formula & symmetry & system & method & remark & result \\
\hline
N$_2$O* on Cu(111) & - & - & rev-vdW-DF2 & this method missed its lab check & adsorbate binding energy (negative = attractive) -0.15 eV; formation energy E$_f$ with respect to gaseous NH$_3$, H$_2$O and H$_2$ 4.24 eV \\
β-Ga$_2$O$_3$ & - & $\mathrm{v_{Ga}}$-$\mathrm{H_{i}}$ complex, charge -2, at a 4-fold site of Ga, 4-fold site of Ga and a 4-fold site of Ga, C1 symmetry & HSE06 at r2SCAN's lattice & - & d(H–O) at the defect 0.968 Å; d(H···O) from the defect H to the closest acceptor it faces 2.09 Å \\
gaseous AlH2(NMe3) & - & name: dihydrido(trimethylamine)aluminium & binary-encounter-Bethe (BEB) theory on Hartree-Fock orbitals with an ωB97M-V threshold & not checked against measurements & Maxwellian electron-impact ionization rate coefficient at T$_e$ = 2 eV 2e-15 m³/s; Maxwellian electron-impact ionization rate coefficient at T$_e$ = 3 eV 8e-15 m³/s; Maxwellian electron-impact ionization rate coefficient at T$_e$ = 5 eV 3.2e-14 m³/s; Maxwellian electron-impact ionization rate coefficient at T$_e$ = 10 eV 1.2e-13 m³/s \\
diamond cubic Si & Fd-3m & Pt on Si's site next to interstitial O, charge -1, spin 1/2, about Cs symmetry, nucleus: Si with 4 Si at 2.33 to 2.37 Å, 3.99 Å from the atom with the most spin, mean of 2 alike & PBEsol on HSE06 geometries & not a gapped ground state in this method; sensitive to the k-mesh & spin density integrated over the atom's Voronoi cell 0.016 electrons \\
gas-phase dissociation In(hmds)⁻ → In + hmds⁻ & - & hmds: bis(trimethylsilyl)amido & ωB97M-V//ωB97X-D3(BJ) & not checked against measurements & dissociation energy D_0 1.22 eV \\
surface step CH$_3$C(C)CH$_2$* + O* → CH$_3$C(C)CH* + OH* on the (0001) face of ruthenium & - & - & optB88-vdW//rev-vdW-DF2 & the same calculation in rev-vdW-DF2 missed its lab check & activation barrier with respect to the separately adsorbed reactants 1.53 eV \\
CHOH* fragmentation step giving CH* + OH* on a CoSi(100) slab with an Co/Si mixed termination & - & - & optB88-vdW//rev-vdW-DF2 & not checked against measurements & reaction energy relative to isolated adsorbed species, without coadsorbate interactions -1.06 eV \\
gas-phase dissociative attachment (e + B(SiH$_3$)Cl$_2$ → SiH$_3$⁻ + BCl$_2$) & - & - & CCSD(T)//ωB97X-D3(BJ) & not checked against measurements & thermochemical threshold E$_{th}$(0 K) 2.29 eV \\
a-InGaO (In:Ga = 3:1) & - & In atom (bonded to 6 O; 3.71 Å from the defect) at an O vacancy holding one H (charge +1; as H on metal; the missing O was bonded to 3 In and 1 Ga; nearest metals In at 2.0 Å, In at 2.2 Å, In at 2.3 Å, Ga at 2.9 Å and In at 3.7 Å) & r2SCAN & such values missed their lab check, which had only other elements; a learned potential made the glass & ¹¹⁵In quadrupolar coupling constant C_Q 97 MHz; electric field gradient asymmetry parameter 0.50 \\
β-MgPd$_3$ & - & - & RPBE + Boltzmann transport & the same calculation in r2SCAN missed its lab check & electron mean free path λ at 295 K, from the ρλ product and the phonon-limited resistivity 9.05 nm; current-weighted average mean free path of electrons at 295 K 13.2 nm \\
rearranged configuration of F-bearing a-Al$_2$O$_3$ after HF adsorption at 3.6 molecules/nm² & - & reaction HF(g) → HF(surface, split or whole), 1.11 nm² cell & RPBE//r2SCAN+rVV10 & not checked against measurements; a rebuilt layer, which a real surface needn't reach; one patch of a glass that a learned potential made & integral reaction energy at this coverage, averaged from zero coverage -0.89 eV; average ΔE of reaction over the coverage range from 1.8 per nm² to the present coverage -0.73 eV \\
gaseous Ir(CO)3(NO) & - & name: tricarbonyl(nitrosyl)iridium & binary-encounter-Bethe (BEB) theory on Hartree-Fock orbitals with an ωB97M-V threshold & not checked against measurements; Hartree-Fock's electronic state may differ from DFT's & Maxwellian electron-impact ionization rate coefficient at T$_e$ = 2 eV 4.5e-16 m³/s; Maxwellian electron-impact ionization rate coefficient at T$_e$ = 3 eV 3e-15 m³/s; Maxwellian electron-impact ionization rate coefficient at T$_e$ = 5 eV 1.7e-14 m³/s; Maxwellian electron-impact ionization rate coefficient at T$_e$ = 10 eV 9e-14 m³/s \\
(101)-oriented α-cristobalite SiO$_2$ with a single-silanol surface concentration of 4.9 × 10¹⁴ cm⁻² & - & C atom (in a molecule with no bond to the surface; bonded to 3 H and O) of intact adsorbed Hf(MeCp)2Me(OMe), coverage 0.61 per nm² & PBEsol ΔSCF on r2SCAN+rVV10 geometries & its lab check passed, but had no case like this & C 1s core ionization energy (relative to the vacuum level of the surface with no adsorbate, calibrated using one experimental peak) 291.51 eV \\
dissociation of adsorbed CH$_3$O into adsorbed HCHO and H on Ir(111) & - & - & harmonic transition-state theory on optB88-vdW//rev-vdW-DF2 & the same calculation in rev-vdW-DF2 missed its lab check on barriers & log₁₀ of the forward rate constant k$_f$ (s⁻¹) at 200 °C 10.7; log₁₀ of the forward rate constant k$_f$ (s⁻¹) at 300 °C 11.0; log₁₀ of the forward rate constant k$_f$ (s⁻¹) at 400 °C 11.3; log10 of the reverse rate constant in s⁻¹ at 300 °C, per site at unit coverages 8.1 \\
the reaction MoH2* → MoH* + H* on Mo(111) & - & - & harmonic transition-state theory on optB88-vdW//rev-vdW-DF2 & the same calculation in rev-vdW-DF2 missed its lab check on barriers & log₁₀ of the forward rate constant k$_f$ (s⁻¹) at 200 °C 10.2; log₁₀ of the forward rate constant k$_f$ (s⁻¹) at 300 °C 10.8; log₁₀ of the forward rate constant k$_f$ (s⁻¹) at 400 °C 11.2; log10 of the reverse rate constant in s⁻¹ at 300 °C, per site at unit coverages 11.5 \\
(Mg, V) co-doped layered hexagonal AlN with 4.17% Mg and 2.08% V on the cation sites, layers held flat & - & stress-free, one quasi-random Al45Mg2VN48 cell & LDA & not checked against measurements & a-axis lattice constant 3.286 Å; c-axis lattice constant 4.113 Å \\
Pt/a-ZrO$_2$/Pt metal–insulator–metal (MIM) stack with (111) electrode faces & - & interface 1 & LAK & one small model of the interface; run without spin; the same calculation in HSE06 failed its lab check on electron barriers & E$_F$ − E$_{VBM}$ of the oxide 1.70 eV \\
hydrogen interstitial defect in a-In-Ga-O, In/Ga = 2/1 & - & charge -1, as a hydroxyl whose O is bonded to In at 2.15 Å, In at 2.18 Å, In at 2.32 Å, with the next O 1.5 Å from H & r2SCAN & a learned potential made the glass; this method's wavenumbers just missed their lab check & ν_O-H (harmonic) 2813 cm^-1; O-H bond length 1.006 Å; q$_{Bader}$(H) 0.62 e \\
amorphous InGaZnO_x (In/Ga/Zn molar ratio 4/1/1) & - & O atom (bonded to 4 In at 2.10 to 2.27 Å), defect-free, quenched sample 3 & r2SCAN & such values missed their lab check; a learned potential made the glass & oxygen-17 quadrupolar coupling C_Q 1.52 MHz; electric field gradient asymmetry parameter 0.41 \\
N-for-O substitution in amorphous In-Zn oxide with 1 In to every 5 Zn & - & at an O site originally bonded to Zn at 1.96 Å, Zn at 1.98 Å, Zn at 2.00 Å, In at 2.23 Å, Fermi level at the conduction band minimum, against ½N2 and ½O2 & HISS & a learned potential made the glass; not checked against measurements, and a related check on crystals missed; one site in one model & E^f (q = +1) 6.19 eV; E^f (q = -1) 3.90 eV \\
free pair of neutral argon and technetium atoms & - & lowest electronic state found, spin-unrestricted & scalar-relativistic LDA & unlike r2SCAN's & number of spin-up minus spin-down electrons with the atoms 1.2 Å apart 1; number of spin-up minus spin-down electrons with the atoms 2 Å apart 3 \\
bilayer of WSSe (Se-W-S from the bottom) on WSe2 with its upper layer shifted 5/6 of the cell's long diagonal from AbA AcA stacking & - & sites lettered from the bottom, anions in capitals, strained to a common lattice, AbA BaB is at 1/3 & r2SCAN+rVV10 & not checked against measurements & energy relative to AbA BaB stacking 49.74 meV per unit cell; interlayer distance between facing atomic planes 3.650 Å; Δφ (electrostatic potential in vacuum, above minus below) -699.1 mV \\
gaseous TaO2I & - & name: iododioxotantalum & ωB97X-D3(BJ) & - & ZPVE 0.176 eV \\
amorphous Ta2O5 with 4.7 OH per nm² & - & reaction [C4H9S]* + MoCl5 → Cl* + [C4H9S]MoCl4 at a full inhibitor layer of butanethiol (bound by BuSH + OH* → C4H9S* + H2O; 3.1 per nm²), 1.27 nm² cell & r2SCAN+rVV10 & not checked against measurements; a higher saddle may lie on the way; from a constrained structure, not a true saddle; one patch of a glass that a learned potential made; other bonds change too; the products lie above the transition state; the slab has a lower form & E$_{TS}$ relative to the separated reactants -1.20 eV \\
HfZrO4 & P-1 & In on Hf's site, an ordered alloy & r2SCAN & - & nearest-neighbour In–O distance, charge state +1 2.09 Å; Δr(In) from the lattice site, q = +1 0.21 Å; nearest-neighbour In–O distance, charge state 0 2.11 Å; Δr(In) from the lattice site, q = 0 0.11 Å; nearest-neighbour In–O distance, charge state -1 2.10 Å; Δr(In) from the lattice site, q = -1 0.05 Å \\
the aqueous equilibrium [NbO(OH)3(H2O)2] + HF ⇌ [NbOF(OH)2(H2O)2] + H2O & - & - & PBE0-D3(BJ)/SMD//B3LYP-D4 with no outer waters & not checked against measurements, and ωB97M-V/SMD's mean absolute error on binding constants is 8.1 log units & base-10 logarithm of the equilibrium constant at 25 °C 9.5 \\
vapor-phase ligand metathesis of TaCl$_5$ with SiH(CH$_3$)$_3$ giving TaHCl$_4$ and SiCl(CH$_3$)$_3$ & - & - & transition-state theory with Eckart tunneling on PW6B95-D3(BJ)//ωB97X-D3(BJ) & not checked against measurements & log10 rate constant (cm3 molecule-1 s-1, 100 °C, high-P limit) -21.3; log10 rate constant (cm3 molecule-1 s-1, 200 °C, high-P limit) -19.9; log10 rate constant (cm3 molecule-1 s-1, 300 °C, high-P limit) -19.0; log10 rate constant (cm3 molecule-1 s-1, 400 °C, high-P limit) -18.3 \\
reduced-density amorphous InGaZnO$_4$ (ρ = 5.53 g cm⁻³) & - & H atom (neighbours In at 1.80 Å (which has 5 O), In at 1.95 Å (5 O); nearest O at 2.52 and 2.75 Å) at an O vacancy holding one H (charge -1; as H on metal; the missing O was bonded to 2 In and 1 Zn; nearest metals In at 2.0 Å, In at 2.1 Å, Zn at 2.7 Å, Zn at 3.5 Å and In at 3.6 Å) & LAK on r2SCAN geometries & such values missed their lab check, which had only other elements; a learned potential made the glass; it may ionize in a larger cell; metals trap two of the electrons, and in HSE06 such forms are almost never as stable as charge +1 & ²H quadrupolar coupling constant (C_Q) 0.082 MHz; electric field gradient asymmetry parameter 0.06 \\
monoclinic HfO$_2$ & - & $\mathrm{v_{O}}$ center, on the O site with 4 Hf neighbours at a mean 2.20 Å, net spin 1 μB at charge +1 and 0 μB at charge 0, in a metastable form at charge +1 & r2SCAN & such energies were too low in their lab check & vertical transition energy for radiative electron capture, initial charge state +1 0.71 eV; vertical photoionisation energy for electron release from charge state 0 2.59 eV \\
Ga–N bond cleavage by aqueous HCl in [Ga(OH)$_3$–NH$_2$]⁻ (a cluster model of GaN in alkaline solution) & - & 3 further explicit waters, etchant at 1 mol/L, its parts already together, a path on which the metal first binds the new group & LC-ωPBE-D3(BJ)/SMD//B3LYP-D4 & this method missed its lab check; includes the metal's uptake of water; the metal may hold too few waters & G(reactant complex) − G(separated reactants) at 25 °C -106.9 kJ/mol; first transition-state free energy referenced to the reactants at infinite separation (gallium–chlorine bond formation, 25 °C) -98.0 kJ/mol; ΔG(separated reactants → intermediate) at 25 °C, with the bond still intact and a new ligand other than water on the metal -103.0 kJ/mol; G(TS2) − G(separated reactants) for the Ga–N bond-breaking step at 25 °C -70.4 kJ/mol; ΔG$_{PC}$ relative to isolated reactants (T = 25 °C) -88.7 kJ/mol \\
fragmentation of adsorbed CHNH$_2$ into NH$_2$ and CH adspecies on Si-terminated Mo$_3$Si(110) & - & - & r2SCAN+rVV10//rev-vdW-DF2 & the same calculation in rev-vdW-DF2 missed its lab check & energy barrier for the surface reaction from the adsorbed initial state 1.03 eV \\
TiAl & P4/mmm & complex stacking fault on (111), with a shift of 1/6[-211] & r2SCAN & this method missed its lab check; a lower, probably false magnetic state was set aside & planar fault energy 393 mJ/m² \\